Ba9Pd6O2 (R-3, rhombohedral) was studied in DFT-r2SCAN, where its bulk modulus K equals 29 GPa.